DFT results

amorphous Ga2O3, Ga atom (neighbours O at 1.85, 1.88 and 1.88 Å; H at 1.66 Å; nearest metal Ga at 2.97 Å; 1.66 Å from the defect) at an O vacancy holding two H (charge 0; as two H on metals; the missing O was bonded to 3 Ga; nearest metals Ga at 1.8 Å, Ga at 1.9 Å, Ga at 2.0 Å, Ga at 2.8 Å and Ga at 3.2 Å) | DFT (r2SCAN) (remark: not checked against measurements; a learned potential made the glass; with the core hole its sign may differ) | initial-state Ga 1s core-level binding energy shift relative to the Ga average in the defect-free film 0.32 eV | initial-state Ga 1s core-level shift (CLS) from the same atom's binding energy in the pristine structure 0.32 eV
amorphous 1:4:1 indium-gallium-zinc oxide, Ga atom (bonded to 4 O; 3.66 Å from the defect) at an O vacancy (charge 0; the missing O was bonded to 2 Ga and 1 Zn; nearest metals Ga at 1.6 Å, Zn at 1.7 Å, Ga at 2.2 Å, Ga at 2.6 Å and In at 3.3 Å) | DFT (r2SCAN) (remark: not checked against measurements; a learned potential made the glass; with the core hole its sign may differ) | initial-state Ga 1s core-level binding energy shift relative to the Ga average in the defect-free film 0.14 eV | initial-state Ga 1s core-level shift (CLS) from the same atom's binding energy in the pristine structure 0.24 eV
amorphous 1:2:1 indium-gallium-zinc oxide, Ga atom (bonded to 4 O; 3.27 Å from the defect) at interstitial H (charge -1; as a hydroxyl; nearest metals In at 2.6 Å, In at 2.6 Å, Ga at 2.7 Å, Ga at 2.8 Å and Ga at 3.0 Å) | DFT (r2SCAN) (remark: not checked against measurements; a learned potential made the glass; metals trap two of the electrons, and in HSE06 such forms are almost never as stable as charge +1; includes a lasting rearrangement of the glass; without the cell's charged background, about 0.2 eV higher per unit of positive charge; with the core hole its sign may differ) | initial-state Ga 1s core-level binding energy shift relative to the Ga average in the defect-free film -0.10 eV | initial-state Ga 1s core-level shift (CLS) from the same atom's binding energy in the pristine structure 0.20 eV
a-Ga-Zn-O (cation ratio Ga:Zn = 1:1), Ga atom (bonded to 4 O; 2.88 Å from the defect) at an O vacancy holding one H (charge +1; as H on metal; the missing O was bonded to 1 Ga and 2 Zn; nearest metals Zn at 2.0 Å, Ga at 2.1 Å, Zn at 2.3 Å, Ga at 2.9 Å and Ga at 3.2 Å) | DFT (r2SCAN) (remark: not checked against measurements; a learned potential made the glass; without the cell's charged background, about 0.2 eV higher per unit of positive charge; with the core hole its sign may differ) | initial-state Ga 1s core-level binding energy shift relative to the Ga average in the defect-free film 0.40 eV | initial-state Ga 1s core-level shift (CLS) from the same atom's binding energy in the pristine structure 0.21 eV